Crystal, Space group, System, Functional, Remark, Result
Ta3Nb3Co7, "R3m, No. 160", -, r2SCAN+SOC, -, density of states N(E) averaged over approximately EF ± 0.4 eV 1.138 states/eV per atom
CaLaY2Ru, P4/mmm, "neutral Ca-on-La antisite, 30-atom cell", r2SCAN+SOC, -, density of states N(E) averaged over approximately EF ± 0.4 eV 0.911 states/eV per atom
SrPt2Cd4, "P42/mnm, No. 136", "palladium substitutional on platinum (Pd_Pt), 1-in-8 replacement", r2SCAN+rVV10, -, density of states N(E) averaged over approximately EF ± 0.4 eV 0.352 states/eV per atom
LaMo11Ir4, "P1, No. 1", middle impurity pair, optB88-vdW, "doubtful: the cells may differ in a second way, such as a distortion that only some of them made, so their differences needn't come from the stated change", density of states N(E) averaged over approximately EF ± 0.4 eV 1.020 states/eV per atom
Nb2VW9, "Immm, No. 71", -, BLYP, "doubtful: the average over energy may be far from the value at the Fermi level itself, and can even change the other way", density of states N(E) averaged over approximately EF ± 0.4 eV 0.454 states/eV per atom
HfTiAg10, I4/mmm, -, HSE06, -, density of states N(E) averaged over approximately EF ± 0.4 eV 0.470 states/eV per atom; highest Gamma-point phonon wavenumber of the calculated cell 238.3 cm^-1; mixing enthalpy with respect to P4/mmm HfAg5 and P4/mmm TiAg5 -5.665 meV/atom
Pd4Cu5, Immm, "neutral Cu vacancy (next to 8 Cu and 4 Pd), 27-atom cell", rev-vdW-DF2, -, density of states N(E) averaged over approximately EF ± 0.4 eV 0.675 states/eV per atom
Zr2Ni3CuGa2, "P3m1, No. 156", -, r2SCAN+SOC, -, density of states N(E) averaged over approximately EF ± 0.4 eV 0.523 states/eV per atom
LaZnAl2Si, I4mm, "neutral La-on-Al antisite, 25-atom cell", PBEsol, -, density of states N(E) averaged over approximately EF ± 0.4 eV 0.477 states/eV per atom
CoNiB, "Fdd2, No. 43", "iron substitutional on cobalt (Fe_Co), 1-in-8 replacement", PBEsol, -, density of states N(E) averaged over approximately EF ± 0.4 eV 0.950 states/eV per atom; total spin magnetic moment of the cell 0.000 μ_B; maximum atom-resolved spin moment 0.000 μ_B
Sc2HfB6, P6/mmm, "neutral B vacancy, 27-atom cell", r2SCAN+SOC, -, density of states N(E) averaged over approximately EF ± 0.4 eV 0.293 states/eV per atom
TaAl7, "Fm-3m, No. 225", "mercury substitutional on aluminum (Hg_Al) (next to 10 Al and 2 Ta), 1-in-56 replacement", r2SCAN+SOC, -, density of states N(E) averaged over approximately EF ± 0.4 eV 0.574 states/eV per atom
Zn2WCu12, "C2/m, No. 12", -, PBEsol, -, density of states N(E) averaged over approximately EF ± 0.4 eV 0.455 states/eV per atom; spin polarization around the Fermi energy -0.28 %; maximum atom-resolved spin moment 0.245 μ_B; mixing enthalpy with respect to R-3m WCu4 and R-3m ZnCu4 92.58 meV/atom
LaAu10Ag2, "P-1, No. 2", "neutral interstitial hydrogen atom (H_i), periodic cell with 26 atoms", HSE06, -, density of states N(E) averaged over approximately EF ± 0.4 eV 0.254 states/eV per atom
ScTiCu4In2, "P4/mmm, No. 123", -, vdW-DF-C09, -, density of states N(E) averaged over approximately EF ± 0.4 eV 0.634 states/eV per atom
PtPdNi2Si4, Pm, -, r²SCAN, -, density of states N(E) averaged over approximately EF ± 0.4 eV 0.298 states/eV per atom
TiTaWMo, F-43m, "Mn substituting for Mo, 1 in 8", HSE06, -, density of states N(E) averaged over approximately EF ± 0.4 eV 0.937 states/eV per atom
MgCu2O4, Imma, -, optB86b-vdW, -, density of states N(E) averaged over approximately EF ± 0.4 eV 0.750 states/eV per atom; spin polarization around the Fermi energy -4.34 %; maximum atom-resolved spin moment 0.099 μ_B
Mg13Ag2, "P-1, No. 2", "gold substitutional on silver (Au_Ag), 1-in-6 replacement", HSE06, -, density of states N(E) averaged over approximately EF ± 0.4 eV 0.301 states/eV per atom
La6SnBi, "P4/mmm, No. 123", "neutral missing lanthanum atom (v_La) (next to 4 Bi and 8 La), periodic cell with 32 atoms", LDA, -, density of states N(E) averaged over approximately EF ± 0.4 eV 1.179 states/eV per atom
corundum-type Ti2O3, "R-3c, No. 167", -, HSE12s, -, density of states N(E) averaged over approximately EF ± 0.4 eV 0.001 states/eV per atom
FeIrGa, "P-62m, No. 189", "neutral interstitial oxygen atom (O_i), periodic cell with 27 atoms", PBEsol, -, density of states N(E) averaged over approximately EF ± 0.4 eV 0.677 states/eV per atom; spin polarization around the Fermi energy -25.90 %; total spin magnetic moment of the cell 26.25 μ_B; maximum atom-resolved spin moment 2.778 μ_B
MgWRh6, "P4/mmm, No. 123", "neutral interstitial carbon atom (C_i), periodic cell with 32 atoms", r2SCAN+SOC, -, density of states N(E) averaged over approximately EF ± 0.4 eV 0.681 states/eV per atom
Mg7Au, "Fm-3m, No. 225", "neutral interstitial oxygen atom (O_i), periodic cell with 64 atoms", HISS, doubtful, density of states N(E) averaged over approximately EF ± 0.4 eV 0.395 states/eV per atom
MgHf12Al3, "P4/mmm, No. 123", "neutral missing hafnium atom (v_Hf) (site 2 of 5), periodic cell with 32 atoms", r2SCAN+SOC, -, density of states N(E) averaged over approximately EF ± 0.4 eV 0.789 states/eV per atom
Ba4AgGe, "C2/c, No. 15", -, AM05, -, density of states N(E) averaged over approximately EF ± 0.4 eV 1.006 states/eV per atom
ZrNbTe4, "P-3m1, No. 164", "neutral interstitial hydrogen atom (H_i), periodic cell with 24 atoms", optB88-vdW, -, density of states N(E) averaged over approximately EF ± 0.4 eV 0.463 states/eV per atom
V3RhAu, "I4mm, No. 107", "cobalt substitutional on rhodium (Co_Rh), 1-in-5 replacement", HSE06, -, density of states N(E) averaged over approximately EF ± 0.4 eV 0.521 states/eV per atom
Ba2Cd, I4/mmm, "Al substituting for Cd, 1 in 9", HSE06, -, density of states N(E) averaged over approximately EF ± 0.4 eV 0.845 states/eV per atom
Nb10Si7, P-31m, "neutral Nb interstitial, 34-atom cell", PBEsol, "doubtful: the average over energy may be far from the value at the Fermi level itself, and can even change the other way", density of states N(E) averaged over approximately EF ± 0.4 eV 0.514 states/eV per atom
Ag2Cu5Al5, P3m1, "Ga substituting for Al (site 4 of 5), 20% Ga", PBEsol, -, density of states N(E) averaged over approximately EF ± 0.4 eV 0.305 states/eV per atom
ZnV2O4, "I41/amd, No. 141", "manganese substitutional on vanadium (Mn_V), 1-in-8 replacement", vdW-DF2, -, density of states N(E) averaged over approximately EF ± 0.4 eV 0.593 states/eV per atom; spin polarization around the Fermi energy -3.78 %; total spin magnetic moment of the cell 2.287 μ_B; maximum atom-resolved spin moment 3.649 μ_B